DFT results

[optB86b-vdW] MoSe2 multilayer of 5 layers in the AbA BcB CaC BcB AbA stacking order, sites lettered from the bottom, anions in capitals (remark: not checked against measurements; sensitive to the choice of valence shells): spacing between the facing atomic planes of layers 1 and 2 (from the bottom) = 3.167 Å, spacing between the facing atomic planes of layers 2 and 3 (from the bottom) = 3.167 Å, spacing between the facing atomic planes of layers 3 and 4 (from the bottom) = 3.167 Å, spacing between the facing atomic planes of layers 4 and 5 (from the bottom) = 3.167 Å
[r2SCAN] amorphous form of In2O3, 11 O atoms (those within 4 Å of the defect) at an O vacancy (charge 0; the missing O was bonded to 4 In; nearest metals In at 1.7 Å, In at 2.0 Å, In at 2.3 Å, In at 2.7 Å and In at 3.4 Å) (remark: not checked against measurements; a learned potential made the glass): mean initial-state O 1s binding-energy shift (relative to the same atoms without the defect) = 0.08 eV
[r2SCAN] C on N's site with added H near the interface of pseudomorphic Al0.25Ga0.75N on GaN(0001), 4.2 Å into the GaN from interface 1, the Ga face, (0001), of GaN against Al0.25Ga0.75N (remark: one site in one model; this method missed its lab check): C-H bond length (charge state 0) = 1.095 Å, harmonic C-H stretch wavenumber (charge state 0) = 3017 cm-1, anharmonic C-H stretch wavenumber (charge state 0) = 2884 cm-1, harmonic C-D stretch wavenumber (charge state 0) = 2215 cm-1, anharmonic C-D stretch wavenumber (charge state 0) = 2143 cm-1
[rev-vdW-DF2] subsurface interstitial N under the Si/Ti-terminated C54-TiSi2(131) surface, axes a < b < c, the most weakly bound atom of an adsorbed layer of 5.4 N atoms/nm² (4 per cell), with the others left on the surface, most stable site 2.15 to 4.3 Å deep: vibrational frequency of N in the fixed host (lowest of three modes) = 296 cm⁻¹, vibrational frequency of N in the fixed host (middle of three modes) = 655 cm⁻¹, vibrational frequency of N in the fixed host (highest of three modes) = 750 cm⁻¹
[rev-vdW-DF2] W(110) (clean), band of the antisymmetric Si-C stretch of CH3 bonded to Si and W (one mode per cell) at the reacting site after the step SiMe3(NMe2) → SiMe3* + NMe2*, 1.1 nm² cell (remark: such values missed their lab check in r2SCAN+rVV10; the product may have lower forms): harmonic wavenumber = 628 cm-1
[PBEsol on HSE06 geometries] monoclinic zirconia (P21/c), V_{O}–Mg_{Zr} complex, charge -1, spin 1/2, on the O site with 3 Zr at a mean 2.09 Å, about C1 symmetry, nucleus: O with 4 Zr at 2.16 to 2.28 Å, 2.23 Å from the atom with the most spin: isotropic ¹⁷O hyperfine coupling a = -6.67 MHz, axial ¹⁷O hyperfine coupling b (A∥ = a + 2b) = -1.57 MHz, quadrupole coupling eQVzz/h of ¹⁷O = -0.55 MHz, net spin on the atom (in its Voronoi cell) = 0.012 electrons
[r2SCAN+rVV10] clean Si0.5Ge0.5(001)-2×1, band of the antisymmetric B-H stretch of BH2 bonded to Si (one mode per cell) at the reacting site after the step BH3(g) → BH2* + H* (at the two atoms of one dimer (bare Si and bare Si)), 2.5 nm² cell (remark: the product may have lower forms): mean length of the stretching bonds = 1.194 Å, Cartesian force constant between the bond's two atoms (along the bond) = 22.1 eV/Å²
[rev-vdW-DF2] isolated Os adatom on clean β-Si3N4(0001) (remark: the same calculation in r2SCAN+rVV10 missed its lab check on metal adatoms; the surface is metastable, as it has a lower form): adsorption energy from the free atom (negative if bound) = -6.124 eV